Calculations on cubic NiSc (Pm$\bar{3}$m) with PBEsol with the coupling to phonons yield a γ of 3.99 mJ/(mol K²).
With HSE, we obtain for YScS2I2 (Pmm2) a calculated bandgap of 2.76 eV.
With r²SCAN, we obtain for tetragonal Ac$_2$BaTe$_4$ (I$\bar{4}$2d) a high-frequency dielectric constant of 8.11.
With r²SCAN+rVV10, we obtain for Cu2CdTiSe4 (I-42m) a static dielectric constant κ of 14.3.
Calculations on trigonal Re$_3$B$_2$ (P$\bar{3}$m1) with GGA-PBEsol yield a logarithmic average phonon frequency ω$_{log}$ of 17.3 meV, a defect-free London length λ$_L$ of 43 nm, a superconducting coherence length in the clean limit of 92 nm, a superconducting gap anisotropy on the Fermi surface of 34 % and a twice the first moment of the Eliashberg function α²F(ω) of 481 meV².
Calculations on orthorhombic AuPd$_2$ZnO$_6$ (Cmmm) with PBEsol, quasi-harmonic to first order yield a linear thermal expansivity α averaged from 300 K to 1000 K using the PBEsol functional of 8.5 10⁻⁶/K, an orientationally averaged linear TEC α at T = 300 K (GGA-PBEsol) of 7.1 10⁻⁶/K and a thermodynamic Gruneisen parameter γ$_{th}$ from PBEsol at T = 300 K of 1.39.
With r²SCAN+rVV10, we obtain for trigonal AlGe$_2$Se (P$\bar{3}$m1) a calculated bandgap of 0.65 eV.
With r²SCAN+rVV10, we obtain for YBi2O4Cl (P4/mmm) a calculated direct band gap of 2.07 eV.
Calculations on Tl6In6Se11S (C2/m) with r²SCAN+rVV10 yield a calculated bandgap of 0.30 eV.
Calculations on rhombohedral CuBiS$_2$ (R$\bar{3}$m) with HSE yield a net magnetization of 0.00 Bohr magnetons per atom.
Calculations on tetragonal LiScS$_2$O$_8$ (P$\bar{4}$) with r²SCAN+rVV10 (remark: without LO-TO splitting) yield a highest Γ-point phonon frequency of 1293 cm-1.
Calculations on rhombohedral Ni$_3$WSi$_4$ (R3) with r²SCAN with spin-orbit coupling yield a r2SCAN mean spin splitting at E$_F$ of 65 meV.
Calculations on Li2PdAg2 (R-3m) with r²SCAN yield a resistivity ρ at 300 K of 3.6 μΩ cm.
With PET-OMat, anharmonic (SCPH), static frequency at 300 K (on a structure that the potential relaxed and DFT didn't), we obtain for NaAg2CoF6 (Fm-3m) (temperature: 300) a static-limit frequency of the softest q = 0 optical phonon at 300 K from SCPH with a machine-learned force field of -53 cm-1.
Calculations on tetragonal Sn$_9$P$_8$S (1 1 2) (I4/mmm) with GGA-PBEsol yield a surface formation energy of 0.58 J/m^2.
Calculations on Ga1 Na1 Te2 (No. 140) with r²SCAN, of the electrons alone, at long wavelengths yield a n$_{max}$ − n$_{min}$ of 0.480 and a refractive index (RI) of 2.891.
Calculations on monoclinic NbRbOI$_4$ (C2) with r²SCAN yield a largest principal effective mass of holes of 12.46 m₀, an energy separation to the next band at the valence band maximum of 0.34 eV, a smallest vertical gap to the next band up among states near the conduction band edge of 0.83 eV, a minimum energy spacing between the highest and second-highest valence bands near the band edge of 0.14 eV and an average in-plane hole effective mass (r2SCAN) of 0.79 m₀.
With r²SCAN, we obtain for rhombohedral ZrYSe$_2$ (R$\bar{3}$m) a formation energy from the elements of -1.59 eV atom⁻¹.
Calculations on Cd1 Lu1 Pd2 Sb2 (No. 115) with GGA-PBEsol yield a formation energy from the elements of -0.68 eV atom⁻¹.
Calculations on trigonal K$_2$Si$_4$O$_9$ (potassium tetrasilicate) (P$\bar{3}$) with r²SCAN yield a volumetric mass density of 2.30 g/cc and an E$_{coh}$ of 5.90 eV atom⁻¹. When K2Si4O9 (phase not stated) is measured, the density is 2.335 g/cm³.
With r²SCAN+rVV10, we obtain for rhombohedral CaB$_4$O$_7$ (calcium tetraborate) (R$\bar{3}$) a net magnetization of 0.00 Bohr magnetons per atom.
With r²SCAN, we obtain for cubic Ta$_3$N$_4$ (Pm$\bar{3}$m) a lowest principal plasma energy of 7.78 eV, a solar absorptance of a flat surface of 31 % and a VLT of a 20 nm film of 54 %.
With r²SCAN, we obtain for La3AlP (Cmcm) a volume per atom of 32.4 Å^3/atom.
Calculations on Ti3In (Pm-3m) (no spin) with r²SCAN yield a volumetric mass density of 5.98 g/cc, an E$_{coh}$ of 4.26 eV atom⁻¹ and a DOS(E$_F$) of 0.959 per eV per atom.
Calculations on trigonal Cd$_2$SrAs$_2$ (P$\bar{3}$m1) with HSE yield a calculated direct band gap of 0.93 eV.
With GGA-PBEsol, we obtain for L1₀-ordered AuAg a logarithmic average phonon frequency ω$_{log}$ of 10.6 meV and a twice the first moment of the Eliashberg function α²F(ω) of 22 meV².
With r²SCAN+rVV10, we obtain for rhombohedral Sn$_3$CoPO$_4$ (R3m) a ¹¹⁹Sn Mössbauer quadrupole splitting ΔE$_Q$ of 5.16 mm/s.
Calculations on PdSCl2 (P-1) with HSE yield a calculated bandgap of 2.55 eV.
With r²SCAN+rVV10, we obtain for monoclinic Na$_3$AlF$_6$ (trisodium hexafluoroaluminate) (C2/m) a calculated bandgap of 7.16 eV.
With GGA-PBEsol, we obtain for hexagonal Cd$_5$PtY$_3$ (P$\bar{6}$) a net magnetization of 0.00 Bohr magnetons per atom.
Calculations on orthorhombic Ni$_2$F$_5$ (Cmmm) with r²SCAN+U yield a net magnetization of 0.00 Bohr magnetons per atom.
Calculations on hexagonal TaSnN$_2$ (P6$_3$/mmc) with r²SCAN (remark: the magnetic order is undecided) yield a largest site-resolved magnetic moment of 0.21 μ_B and a Fermi-level spin polarization magnitude of 4 %.